Q: What does PBE0-D3(BJ)//ωB97X-D3(BJ) give for the protolytic elimination of HCl from WCl5 + CH3CH2OH to form W(CH3CH2O)Cl4 in the gas phase (remark: the same calculation in ωB97M-V missed its lab check on activation energies; strong spin-orbit coupling is left out)?
A: The activation enthalpy at 298 K (from separated reactants, doublet path) is -18.5 kJ/mol.

Q: What does r²SCAN on HSE06 geometries give for the F(O)–Ti(Hf) complex in ordered Hf0.5Zr0.5O2 in #7 (polar orthorhombic phase, Hf and Zr in alternate (001) planes, charge 0, spin 1/2, on the O site with 2 Hf and 1 Zr at a mean 2.11 Å, about C1 symmetry, nucleus: O with 1 Ti at 2.08 Å, 2 Zr at 2.12 to 2.24 Å and 1 Hf at 2.22 Å, 2.08 Å from the atom with the most spin) (remark: in a test radical the isotropic part was over 25% off the all-electron value)?
A: The isotropic ¹⁷O hyperfine coupling a is 2.24 MHz and the axial ¹⁷O hyperfine coupling b (A∥ = a + 2b) is -1.54 MHz.

Task: estimate the PBEsol on r²SCAN geometries result for substitutional vanadium on the Si site in rhodium monosilicide in #62 (remark: not checked against measurements).
Answer: solution energy (against bulk V and bulk Si) 2.43 eV

Q: What does rev-vdW-DF2 give for the band of the Al-O stretch of OH bonded to two Al and Hf (one mode per cell) at the reacting site before the step O-H* + O-Hf(OH)3* → (O)2Hf(OH)2* + H2O (earlier: HfCl4 binds at O-H and loses Cl as HCl, then H2O replaces the grafted group's Cl with OH, releasing HCl (three times)) on hydroxyl-terminated α-Al2O3(0001) (15.3 μ-OH/nm²) (1.4 nm² cell)?
A: The mean length of the stretching bonds is 1.857 Å.

Task: estimate the RPBE//r²SCAN+rVV10 result for a neutral B atom on Al's site in clean AlN(10-10) (1.23 nm² cell) (remark: r2SCAN+rVV10 missed its lab check).
Answer: segregation energy from the sixth atomic layer to the top atomic layer (negative if favourable) -2.20 eV, segregation energy from the sixth atomic layer to the second atomic layer (negative if favourable) -0.53 eV, segregation energy from the sixth atomic layer to the third atomic layer (negative if favourable) -0.13 eV and segregation energy from the sixth atomic layer to the fourth atomic layer (negative if favourable) -0.10 eV

Task: estimate the r²SCAN result for Be on In's site in bixbyite In2O3 in Ia-3 (charge -1, C1 symmetry, local vibrational mode: the 2nd highest of 3 found about its light atoms).
Answer: share of the mode's kinetic energy (on the defect's Be) 0.56, share of the mode's kinetic energy (on an O 1.62 Å from the defect's Be) 0.16, share of the mode's kinetic energy (on a nearby O) 0.07, share of the mode's kinetic energy (on an O 1.60 Å from the defect's Be) 0.06 and angle of the motion from a ⟨110⟩ direction (for the defect's Be) 12 degrees

Q: What does PW6B95-D3(BJ)//ωB97X-D3(BJ) give for the pre-reaction complex of the gas-phase protolysis YCl3 + (CH3)2NNH2 → Y(CH3N(CH3)NH)Cl2 + HCl (singlet) (remark: not checked against measurements)?
A: The enthalpy at 298 K relative to the separated reactants is -171.3 kJ/mol.

Q: What does PBE0-D3(BJ)//ωB97X-D3(BJ) give for the gas-phase dissociation MgCl(NEtMe) → MgCl + NEtMe (remark: not checked against measurements)?
A: The bond dissociation energy at 0 K is 2.72 eV.

Q: What does r²SCAN+rVV10 give for F2 adsorbed on hydroxylated wurtzite ZnO(0001), with 5.6 bridging OH per nm² (coverage 0.92 per nm², reacted: split into 2 × F (on Zn), 1 F-F bond opened) (remark: not checked against measurements; a self-trapped state could be lower; the gap nearly closes, so it's sensitive to the cell and method; the slab has an unscreened polarization field)?
A: The reactive adsorption energy from the gas (negative if exothermic) is -4.17 eV.

Q: What does r²SCAN+rVV10 give for the band of the antisymmetric deformation of CH3 bonded to Si (mixed with the umbrella of CH3 bonded to N; 6 modes per cell) at the reacting site after the step SiMe3(NMe2) → SiMe3* + NMe2* on clean p(2×2)-reconstructed Ge(100) surface with asymmetric dimers (1.3 nm² cell) (remark: the product may have lower forms)?
A: The harmonic wavenumber (intensity-weighted mean) is 1438 cm-1 and the harmonic wavenumber with D in place of H is 1040 cm-1.

Q: What does PBEsol ΔSCF on r²SCAN+rVV10 geometries give for a C atom (in C3H7O; bonded to H, O and 2 C) of reacted iPrOH (split into C3H7O (on Ga) and H (on N)) on clean (10-10) surface of GaN (coverage 1.01 per nm²) (remark: its lab check passed, but had no case like this; other products may be lower)?
A: The core-level C 1s binding energy (from the vacuum level of the adsorbate-free surface, calibrated to one measured line) is 290.61 eV.

Q: What does PBEsol give for the Au adatom on single-layer 1T-HfSe2 (remark: the same calculation in r2SCAN+rVV10 missed its lab check on metal adatoms)?
A: The adsorption energy from the free atom (negative if bound) is -2.071 eV.

Task: estimate the DD-PBE0 on HSE06 geometries result for the La(Hf)–H(i) complex in polar orthorhombic hafnium dioxide in #29 (charge +1, spin 1/2, about C1 symmetry, nucleus: Hf with 7 O at 2.02 to 2.26 Å, 4.02 Å from the atom with the most spin) (remark: a lower, rearranged state exists; the electron may be partly the host's own).
Answer: net spin on the atom (in its Voronoi cell) 0.007 electrons

Task: estimate the harmonic transition-state theory on RPBE//rev-vdW-DF2 result for the reaction SiF* → F* + Si* on Ir(100).
Answer: log10 of the forward rate constant in s⁻¹ (200 °C) -12.6, log10 of the forward rate constant in s⁻¹ (300 °C) -8.1, log10 of the forward rate constant in s⁻¹ (400 °C) -5.0 and log10 of the backward rate constant in s⁻¹ (300 °C, per site at unit coverages) 8.2

Task: estimate the TASK result for nitrogen on the oxygen site near the Al2O3/Al0.25Ga0.75N(0001) interface (1.0 Å into the amorphous Al2O3 from interface 1, the Ga face, (0001), of Al0.25Ga0.75N against Al2O3, at a site bonded to 2 Al + 1 Ga) (remark: one site in one model; a nearby site is lower; a lower state of another sort isn't counted; includes a wider rearrangement of the stack; not converged with the cell's size; the same calculation in HSE06 missed its lab check).
Answer: effective correlation energy U (charge +3) 0.93 eV and effective correlation energy U (charge +2) 0.50 eV

Task: estimate the HSE06-D3(BJ) on r²SCAN+rVV10 geometries result for a PtSSe (S-Pt-Se from the bottom) on ZrS2 bilayer in AbC BcA stacking (sites lettered from the bottom, anions in capitals, strained to a common lattice) (remark: not checked against measurements; sensitive to the layer spacing, which this method didn't relax).
Answer: energy relative to AbC AbC stacking 44.58 meV per unit cell

Task: estimate the harmonic transition-state theory on rev-vdW-DF2 result for the surface reaction Al(CH3)ClI* → AlClI* + CH3* on η2 CuAl(001) (Al/Cu termination, b < c < a setting) (remark: this method missed its lab check on barriers; no saddle was found on the path).
Answer: log10 of the forward rate constant in s⁻¹ (200 °C) 7.6, log10 of the forward rate constant in s⁻¹ (300 °C) 8.7, log10 of the forward rate constant in s⁻¹ (400 °C) 9.5, log10 of the backward rate constant in s⁻¹ (300 °C, per site at unit coverages) 10.3 and log10 of the reaction probability per collision from the gas (300 °C) 0.0

Q: What does PBEsol on rescaled r²SCAN geometries give for mode I cleavage on (110) in nickel monosilicide in #62 (MnP-type structure, axes b < a < c, a corrugated cut whose sides interlock by 0.40 Å, with Si outermost on both sides) (remark: not checked against measurements)?
A: The relaxed work of separation (both faces together, in the 1×1 cell) is 4.13 J/m².

Task: estimate the HSE06 result for the O(N)–Si(B) complex in cubic boron nitride (in its lowest form at each charge) (remark: the pair may not be bound; not checked against measurements).
Answer: change in formation energy at a hydrostatic volume change of -1.5% (charge +2, Fermi level at the valence band top) 297 meV, change in formation energy at a hydrostatic volume change of +1.5% (charge +2, Fermi level at the valence band top) -290 meV, change in formation energy at -2% biaxial strain in the (001) plane in the most favourable orientation (charge +2, Fermi level at the valence band top) 819 meV, change in formation energy at +2% biaxial strain in the (001) plane in the most favourable orientation (charge +2, Fermi level at the valence band top) -247 meV, change in formation energy at -1% strain under uniaxial stress along [110] in the most favourable orientation (charge +2, Fermi level at the valence band top) 245 meV and change in formation energy at +1% strain under uniaxial stress along [110] in the most favourable orientation (charge +2, Fermi level at the valence band top) -76 meV

Task: estimate the ωB97M-V/SMD//B3LYP-D4 result for the aqueous cleavage of the Si-O bond of Si(OSiH3)3-OH (a cluster model of SiO2) by H3PO4 with H3O⁺ (3 further explicit waters, etchant at 1 mol/L, its parts already together, associative path) (remark: this method missed its lab check).
Answer: Gibbs energy of the reactant complex relative to the separated reactants (25 °C) 32.5 kJ/mol, Gibbs energy of the first transition state relative to the separated reactants (Si-O forms and H transfer, 25 °C) 67.6 kJ/mol, Gibbs energy of the intermediate relative to the separated reactants (adduct, 25 °C) 63.2 kJ/mol and Gibbs energy of the product complex relative to the separated reactants (25 °C) 18.7 kJ/mol

Task: estimate the HSE06-D3(BJ)//r²SCAN+rVV10 result for the reaction O-H* + O-Ti(OEt)3* → (O)2Ti(OEt)2* + EtOH (later ligand exchange; following O-H* + Ti(OEt)4 → O-Ti(OEt)3* + EtOH; the grafted Ti is bonded to one O of the surface) on OH-functionalized amorphous SiO2 (4.1 groups/nm²) (1.45 nm² cell) (remark: not checked against measurements; one patch of a glass that a learned potential made).
Answer: reaction energy (to the separated products, at the best site found) 0.92 eV

Q: What does RPBE//rev-vdW-DF2 give for HI* dissociation to H* and I* on the Si-terminated Mo5Si3(110) surface (remark: the reactant is unbound in this method, so this means little)?
A: The activation barrier from the adsorbed reactant is 0.11 eV.

Task: estimate the result of a mean-field microkinetic model on r²SCAN+rVV10//rev-vdW-DF2 (worse than guessing on published processes) for thermal ALD of ZrAl3 on Al-terminated D023-ZrAl3(110) from ZrCpCl3, then AlH3(N(CH3)3) (doses: 10 Pa for 2 s then 100 Pa for 10 s, with 5 s purges) (remark: this model missed its lab check; the model has no sink for the precursor's carbon, so any that stays limits growth; the cycles deposit an excess of the co-reactant's metal; the co-reactant alone keeps depositing its own metal).
Answer: net Al growth per cycle (100 °C) 290 atoms/nm², net Zr growth per cycle (100 °C) 0.00 atoms/nm², net Al growth per cycle (300 °C) 4.2e+06 atoms/nm², net Zr growth per cycle (300 °C) 0.00 atoms/nm², net Al growth per cycle (400 °C) 1.1e+07 atoms/nm² and net Zr growth per cycle (400 °C) 0.027 atoms/nm²

Task: estimate the HSE06 on r²SCAN geometries result for a Ga atom (with a share of the trapped electrons; neighbours O at 1.87, 1.95 and 1.96 Å; nearest metal In at 2.66 Å; 1.62 Å from the defect) at an O vacancy with one H 2.3 Å away (charge -1; as H on metal; the missing O was bonded to 1 In, 1 Ga and 1 Zn; the metals nearest to the vacant site are Ga at 1.6 Å, In at 1.8 Å, Zn at 2.6 Å, Zn at 2.9 Å and Ga at 3.4 Å) in a-InGaZnO (In:Ga:Zn = 2:1:1) (remark: such values missed their lab check; a learned potential made the glass; metals trap two of the electrons, and in HSE06 such forms are almost never as stable as charge +1).
Answer: quadrupole coupling C_Q of ⁷¹Ga -25.5 MHz and field-gradient asymmetry η 0.75

Task: estimate the r²SCAN result for an O atom (bonded to 4 In; 2.29 Å from the defect) at an O vacancy (charge +2; the missing O was bonded to 2 In and 1 Ga; nearest metals Ga at 2.0 Å, In at 2.0 Å, In at 2.5 Å, In at 3.4 Å and In at 3.4 Å) in amorphous ternary oxide containing indium and gallium in a mole ratio of 2 to 1 (remark: such values missed their lab check; a learned potential made the glass).
Answer: quadrupole coupling C_Q of ¹⁷O -1.81 MHz and field-gradient asymmetry η 0.74

Task: estimate the r²SCAN+rVV10 result for initially unpassivated molybdenum (211) surface with sulfur adsorbed to an areal density of 12.4 atoms/nm² (0.97 nm² cell) (remark: a rebuilt layer, which a real surface needn't reach; from a provisional projection; r2SCAN+rVV10's magnetism here may be an artefact).
Answer: mean ICOHP of the intact back bonds to Mo before the modification (surface Mo bonded to 1 S of the added atoms) -2.03 eV and mean ICOHP of the intact back bonds to Mo after the modification (surface Mo bonded to 1 S of the added atoms) -1.99 eV

Task: estimate the PBEsol ΔSCF on r²SCAN geometries result for the Zr(Y)–V(O) complex in cubic yttrium(III) oxide in #206 (charge -1, on the Y site with 6 O at 2.25 to 2.33 Å, atom: Y with 5 O at 2.23 to 2.34 Å, 2.3 Å from the defect) (remark: such values missed their lab check, which had only other elements; the ground state's spin is unsure; less sure, as charge may have moved towards the hole).
Answer: core-level Y 3d binding-energy shift (relative to the same site in the perfect crystal) -0.77 eV and core-level Y 3d binding-energy shift (relative to the mean over Y's sites in the perfect crystal) -0.79 eV

Task: estimate the PBEsol ΔSCF on r²SCAN+rVV10 geometries result for a surface Ti atom (bonded to 8 Si, and to I of the adsorbate; level with the adsorbate-free surface's top heavy atom; one of 2 alike) beside intact adsorbed TiI4 on bare C54-TiSi2(001) (coverage 0.64 per nm²) (remark: its lab check passed, but had no case like this; the thin slab distorts; the surface is metastable, as it has a lower form; partly dissociated, with a bond stretched by over 18%; its calibration, in a metal, may not carry over).
Answer: core-level Ti 2p3/2 binding energy (from the Fermi level, calibrated to one measured line) 453.94 eV

Task: estimate the r²SCAN+rVV10 result for non-polar orthorhombic HfO2 (space group Pbcn) co-doped with 3.12 cat.% Mg and 3.12 cat.% W (stress-free, one quasi-random Hf30MgWO64 cell).
Answer: effective coordination number of O 2.9 and mean bond length of O 2.069 Å

Q: What does HSE06 give for Zn on Al's site in GaAl3P4 in P-43m (an ordered alloy)?
A: The distance from the Zn atom to its nearest neighbour, P (charge -1) is 2.37 Å and the displacement of the Zn atom from the lattice site (charge -1) is 0.00 Å.

Q: What does HSE06 ΔSCF on r²SCAN+rVV10 geometries give for a Cl atom (bonded to Ta, and to Zr of the surface) of intact adsorbed TaCl5 on hydroxylated m-ZrO2(-111) at a bridging OH coverage of 4.5 nm⁻² (coverage 0.75 per nm²) (remark: not checked against measurements; a bond of the surface opens)?
A: The core-level Cl 2p3/2 binding-energy shift (relative to Cl bonded to Ta in gaseous TaCl5, a mean over 5 such atoms) is -2.55 eV.

Task: estimate the r²SCAN result for an O atom (bonded to 2 In and 2 Zn; 3.36 Å from the defect) at an O vacancy with one H 2.5 Å away (charge -1; as H on metal; the missing O was bonded to 2 In and 2 Zn; the metals nearest to the vacant site are In at 1.7 Å, Zn at 1.8 Å, In at 2.1 Å, Zn at 2.3 Å and Ga at 3.4 Å) in amorphous InGaZnO4 of low density (5.24 g/cm³) (remark: not checked against measurements; a learned potential made the glass; it may ionize in a larger cell; metals trap two of the electrons, and in HSE06 such forms are almost never as stable as charge +1; without the cell's charged background, about 0.2 eV higher per unit of positive charge; with the core hole its sign may differ).
Answer: initial-state O 1s binding-energy shift (relative to its element's mean in the defect-free film) -0.41 eV and initial-state O 1s binding-energy shift (relative to the same atom without the defect) -0.12 eV